Calculated properties

the interface between Pd5B2 and 3C-SiC(110) was studied in r²SCAN, where its interface energy equals 1.66 J/m². Within r2SCAN+rVV10 with HSE06 band edges, monolayer PtTe2/ZrC(100) (remark: this method failed a lab check: a barrier's change between two contacts, against spectra) is found to have an electron barrier of 0.436 eV and a hole barrier of 0.215 eV. the interface between Ni2Si and H-terminated diamond(111) was studied in r²SCAN, where its interface energy equals 0.99 J/m². monolayer SnSe/Ag(110) was studied in r2SCAN+rVV10 with HSE06 band edges (remark: this method failed a lab check: a barrier's change between two contacts, against spectra), where its electron barrier equals 0.598 eV and its hole barrier equals 0.947 eV. the crystalline ReTa–a-ZrO2 interface, with 4.5 O/nm² at the interface was studied in r²SCAN (remark: a learned potential made the glass; this method failed its lab check), where its effective work function equals 4.095 eV. Within r2SCAN with HSE06 band edges, the crystalline HfN–a-Al2O3 interface, with 2 O/nm² at the interface (remark: a learned potential made the glass; doubtful) is found to have a hole barrier of 4.763 eV. a film of hexagonal Mg(0001) on tetragonal KAlF4(001) was studied in r2SCAN+rVV10 with HSE06 band edges (remark: this method failed a lab check: a barrier's change between two metals on one substrate), where its electron barrier equals 5.11 eV and its hole barrier equals 4.59 eV. Al(001) on Ta2C(01−11) (anti-CdI2 structure) was studied in r2SCAN+rVV10 (remark: this method failed its lab check), where its work of separation equals 3.05 J/m², its work of adhesion (at most twice the metal's surface energy) equals 2.39 J/m² and its contact angle equals 0 degrees. Within r2SCAN+rVV10, the ZrO2(100) (polar orthorhombic hafnia structure)/Ga(010) interface (remark: this method failed a lab check: a work of adhesion's change between two substrates) is found to have a work of separation of 0.85 J/m², a work of adhesion (at most twice the metal's surface energy) of 0.85 J/m² and a contact angle of 111 degrees. the hexagonal Pm(0001)/trigonal SrMg2Sb2(0001) interface was studied in r2SCAN+rVV10 (remark: this method failed a lab check: work of separation), where its work of separation equals 1.49 J/m². the Ga2O3(010) (β-gallia structure)/Na(110) interface was studied in r2SCAN+rVV10, where its spacing equals 0.14 Å. Within HSE, interstitial F at the PtSi(110)/Si(111) interface (areal density 1.3 × 10¹⁴ cm⁻²) (remark: another sort of site lies lower; a nearly equal site gives another shift; an idealized interface; the same calculation in r2SCAN failed its lab check) is found to have an electron barrier of 0.59 eV and a hole barrier of 0.56 eV.